Computed values

r2SCAN+rVV10 gives Cl at the O position (ClO) (site 1 of 5) in Y2GeSiO7 [Cm, no. 8] (1/21 substitution) (remark: doubtful: it includes the strain energy of another functional's geometry) a substitution energy of 3.9 eV.

PET-OMat-S (machine-learned potential) gives Mg at the Sc position (MgSc) in NaScO2 [I4_1/amd, no. 141] (1/8 substitution) a substitution energy of 3.6 eV.

TPSS gives Sb substituting for Ge in GeSi3 [R-3] (1 in 8) (remark: doubtful: it includes the strain energy of another functional's geometry) a substitution energy of 0.6 eV.

LDA predicts that Si at the P position (SiP) in CdSnPSb [R3m, no. 160] (1/7 substitution) (remark: doubtful: it includes the strain energy of another functional's geometry) has a substitution energy of 1.3 eV.

r²SCAN predicts that N substituting for S in CoSbS [P213] (1 in 8) (remark: doubtful) has a substitution energy of 3.4 eV.

r²SCAN predicts that Br substituting for Cl in rock-salt NaCl [Fm-3m] (1 in 16) has a substitution energy of 0.4 eV.

PBE+D3(BJ) gives Nb substituting for Mo in SnMoS4 [P-6m2] (1 in 4) a substitution energy of -1.2 eV.

PBE predicts that W substituting for Mo in HfMoSi2C4 [P3m1] (1 in 4) has a substitution energy of 0.0 eV.

PBEsol gives Bi at the Mg position (BiMg) in MgCu3S2Se2 [P3m1, no. 156] (1/4 substitution) a substitution energy of 2.2 eV.

SevenNet-0 (machine-learned potential) gives In substituting for Si (4-fold site) in GeSi5N8 [R-3m] (1 in 20) a substitution energy of 3.9 eV.

LDA predicts that P substituting for Se in PbSnSSe [P3m1] (1 in 9) (remark: doubtful: it includes the strain energy of another functional's geometry) has a substitution energy of 1.1 eV.

LDA gives Ga at the Sn position (GaSn) in α-tin(II) oxide [P4/nmm, no. 129] (1/16 substitution) (remark: doubtful: it includes the strain energy of another functional's geometry) a substitution energy of 0.5 eV.

PBEsol gives vanadium at the W position (next to 6 Se) in WSSe [P-6m2, no. 187] (1/12 substitution) (remark: doubtful: it includes the strain energy of another functional's geometry) a substitution energy of -0.3 eV.

PBE predicts that As at the S position (AsS) (next to 3 Mo) in TaMoS2Se2 [P3m1, no. 156] (biaxial ε∥ = -1.5% on (0001), doping level 1/8) (remark: doubtful: it includes the strain energy of another functional's geometry) has a substitution energy of 1.9 eV.

SevenNet-l3i5 (machine-learned potential) predicts that Cl at the O position (ClO) (site 1 of 2) in LuIn2GaO6 [R3, no. 146] (1/24 substitution) has a substitution energy of 2.8 eV.

rev-vdW-DF2 gives Se at the S position (SeS) (site 2 of 4) in NbW2SnS8 [P-6m2, no. 187] (1/24 substitution) a substitution energy of 0.5 eV.

PBE+rVV10L predicts that substitutional Pb (PbAl) (site 2 of 2) in dhcp aluminium [P6_3/mmc, no. 194] (1/36 substitution) (remark: doubtful: it includes the strain energy of another functional's geometry) has a substitution energy of 1.6 eV.

PET-OMAD-S (machine-learned potential) gives Br at the Te position (BrTe) (site 4 of 4) in SnGe4STe4 [Cm, no. 8] (1/12 substitution) (remark: doubtful: it includes the strain energy of another functional's geometry) a substitution energy of -0.3 eV.

PBEsol gives Ge at the P position (GeP) (next to 3 Al and 1 Ga) in Ga2AlP2As [P3m1, no. 156] (1/8 substitution) (remark: doubtful: it includes the strain energy of another functional's geometry) a substitution energy of 1.9 eV.

PBE gives K substituting for Ba in Ba2SrSi6 [P-1] (1 in 8) (remark: doubtful: it includes the strain energy of another functional's geometry) a substitution energy of 1.3 eV.

AM05 gives Au at the Mg position (AuMg) in rutile magnesium difluoride (biaxial ε∥ = +1.5% on (001), doping level 1/8) a substitution energy of 9.3 eV.

PBE predicts that P at the C position (PC) (site 1 of 2) in HfTa2C3 [C2/m, no. 12] (1/15 substitution) has a substitution energy of 1.7 eV.

PET-MAD-S 1.6 (machine-learned potential) predicts that Bi at the Se position (BiSe) in cubic palladium diselenide (1/16 substitution) (remark: doubtful: it includes the strain energy of another functional's geometry) has a substitution energy of -0.1 eV.

PBE gives Hf at the vanadium position (Hf_{V}) in LuVS4 [I4_1/amd, no. 141] (1/6 substitution) (remark: doubtful: it includes the strain energy of another functional's geometry) a substitution energy of -0.4 eV.

r2SCAN+SOC gives Sn at the Nb position (SnNb) in TaNbC2 [Pmma, no. 51] (1/8 substitution) (remark: doubtful: it includes the strain energy of another functional's geometry) a substitution energy of 5.9 eV.

r2SCAN+D3(BJ) predicts that Ga at the Sn position (GaSn) in SnPtS2Se2 [P3m1, no. 156] (1/4 substitution) has a substitution energy of 0.3 eV.

r2SCAN+rVV10 predicts that Au at the Ni position (AuNi) in PtNiCuAl3 [R3m, no. 160] (1/4 substitution) has a substitution energy of -0.1 eV.

PBEsol predicts that Rb at the Ba position (RbBa) in BaRh2 [Fd-3m, no. 227] (1/8 substitution) has a substitution energy of 2.5 eV.

PET-OMat-S (machine-learned potential) gives Sn at the In position (SnIn) (site 3 of 4) in In4P3As [R3m, no. 160] (1/16 substitution) a substitution energy of 0.5 eV.

SevenNet-l3i5 (machine-learned potential) gives Ni at the Pd position (NiPd) in CsCl-type LiPd (1/16 substitution) a substitution energy of 1.5 eV.

PBEsol gives Sb at the Nb position (SbNb) (site 4 of 5) in Zr2TaNb5N5 [Pmm2, no. 25] (1/10 substitution) a substitution energy of 4.3 eV.

PBEsol predicts that S at the I position (SI) in Cs3RbBr2I2 [R-3m, no. 166] (1/8 substitution) has a substitution energy of 2.9 eV.